DFT results

Q: What does dielectric-dependent PBE0 give for Al0.5Ta0.5O1.45N0.36 on 4H-SiC (remark: a learned potential made the glass)?
A: The calculated energy gap of the insulator is 4.768 eV.

Q: What does dielectric-dependent PBE0 give for Lu0.9Si0.1O1.55 on 4H-SiC (remark: a learned potential made the glass)?
A: The calculated energy gap of the insulator is 5.878 eV.

Task: estimate the dielectric-dependent PBE0 result for TiO2 on GaSb (remark: a learned potential made the glass; this method failed its lab check).
Answer: calculated energy gap of the insulator 4.660 eV

Task: estimate the dielectric-dependent PBE0 result for SiSnO4 on Ga2AsSb (remark: a learned potential made the glass; this method failed its lab check).
Answer: calculated energy gap of the insulator 5.559 eV

Task: estimate the dielectric-dependent PBE0 result for amorphous Si0.7Hf0.3O1.71N0.19 on GaN (remark: a learned potential made the glass).
Answer: calculated energy gap of the insulator 7.591 eV

Q: What does dielectric-dependent PBE0 give for amorphous Sc0.5Si0.5O1.07N0.46 on AlGaAs2 (remark: a learned potential made the glass; this method failed its lab check)?
A: The calculated energy gap of the insulator is 5.622 eV.

Q: What does dielectric-dependent PBE0 give for Sc0.8Y0.2O1.5 on Si (remark: a learned potential made the glass; this method failed its lab check)?
A: The calculated energy gap of the insulator is 5.954 eV.

Q: What does dielectric-dependent PBE0 give for amorphous B0.8Ga0.2O1.5 on GaN (remark: a learned potential made the glass)?
A: The calculated energy gap of the insulator is 8.519 eV.

Task: estimate the dielectric-dependent PBE0 result for amorphous In0.8Y0.2O1.5 on GaN (remark: a learned potential made the glass).
Answer: calculated energy gap of the insulator 3.083 eV

Q: What does dielectric-dependent PBE0 give for CaxMg1−xO (x = 0.9) on Ga2AsSb (remark: a learned potential made the glass; this method failed its lab check)?
A: The calculated energy gap of the insulator is 4.812 eV.

Task: estimate the dielectric-dependent PBE0 result for HfO2 on GaAs (remark: a learned potential made the glass; this method failed its lab check).
Answer: calculated energy gap of the insulator 6.232 eV

Task: estimate the dielectric-dependent PBE0 result for Lu0.7Al0.3O1.5 on GaN (remark: a learned potential made the glass).
Answer: calculated energy gap of the insulator 6.137 eV

Q: What does dielectric-dependent PBE0 give for Ta0.9Pr0.1O2.4 on GaN (remark: a learned potential made the glass; 4f levels left out)?
A: The calculated energy gap of the insulator is 5.580 eV.

Q: What does dielectric-dependent PBE0 give for B0.6Zn0.4O0.79N0.34 on Si (remark: a learned potential made the glass; this method failed its lab check)?
A: The calculated energy gap of the insulator is 5.412 eV.

Task: estimate the dielectric-dependent PBE0 result for Si0.8Sn0.2O1.22N0.52 on GaN (remark: a learned potential made the glass).
Answer: calculated energy gap of the insulator 5.014 eV

Q: What does dielectric-dependent PBE0 give for Sc0.7Zr0.3O1.65 on 4H-SiC (remark: a learned potential made the glass)?
A: The calculated energy gap of the insulator is 5.825 eV.

Task: estimate the dielectric-dependent PBE0 result for Sc0.9Al0.1O1.5 on Si (remark: a learned potential made the glass; this method failed its lab check).
Answer: calculated energy gap of the insulator 5.959 eV

Q: What does dielectric-dependent PBE0 give for amorphous Si0.6Ga0.4O1.8 on Si (remark: a learned potential made the glass; this method failed its lab check)?
A: The calculated energy gap of the insulator is 7.314 eV.

Task: estimate the dielectric-dependent PBE0 result for HfO2 on InAs (remark: a learned potential made the glass; this method failed its lab check).
Answer: calculated energy gap of the insulator 6.233 eV

Task: estimate the dielectric-dependent PBE0 result for Hf0.9Sc0.1O1.95 on Si (remark: a learned potential made the glass; this method failed its lab check).
Answer: calculated energy gap of the insulator 6.061 eV

Q: What does dielectric-dependent PBE0 give for amorphous Nb0.9Hf0.1O2.45 on 4H-SiC (remark: a learned potential made the glass)?
A: The calculated energy gap of the insulator is 5.353 eV.

Q: What does dielectric-dependent PBE0 give for AlSmO3 on Si (remark: a learned potential made the glass; this method failed its lab check; 4f levels left out)?
A: The calculated energy gap of the insulator is 6.227 eV.

Task: estimate the dielectric-dependent PBE0 result for amorphous Al2Be2O5 on monolayer MoS2 (remark: a learned potential made the glass; this method failed its lab check).
Answer: calculated energy gap of the insulator 7.668 eV

Q: What does dielectric-dependent PBE0 give for Zr0.9Zn0.1O1.9 on GaN (remark: a learned potential made the glass)?
A: The calculated energy gap of the insulator is 5.538 eV.

Q: What does dielectric-dependent PBE0 give for Mg0.7Lu0.3O1.15 on GaN (remark: a learned potential made the glass)?
A: The calculated energy gap of the insulator is 5.564 eV.

Task: estimate the dielectric-dependent PBE0 result for Mg0.6Ti0.4O1.4 on GaN (remark: a learned potential made the glass).
Answer: calculated energy gap of the insulator 5.850 eV

Task: estimate the dielectric-dependent PBE0 result for Al0.5Ga0.5O1.09N0.27 on Ge (remark: a learned potential made the glass; this method failed its lab check).
Answer: calculated energy gap of the insulator 4.861 eV

Task: estimate the dielectric-dependent PBE0 result for Nb0.7Si0.3O2.35 on SiGe (remark: a learned potential made the glass; this method failed its lab check).
Answer: calculated energy gap of the insulator 5.714 eV

Q: What does dielectric-dependent PBE0 give for TiO2 on 3C-SiC (remark: a learned potential made the glass; this method failed its lab check)?
A: The calculated energy gap of the insulator is 4.660 eV.

Q: What does dielectric-dependent PBE0 give for Dy0.8Be0.2O1.4 on 4H-SiC (remark: a learned potential made the glass; 4f levels left out)?
A: The calculated energy gap of the insulator is 5.744 eV.

Task: estimate the dielectric-dependent PBE0 result for La0.7Ca0.3O1.35 on 4H-SiC (remark: a learned potential made the glass).
Answer: calculated energy gap of the insulator 4.938 eV

Task: estimate the dielectric-dependent PBE0 result for amorphous Nb0.6P0.4O2.5 on GaN (remark: a learned potential made the glass).
Answer: calculated energy gap of the insulator 5.762 eV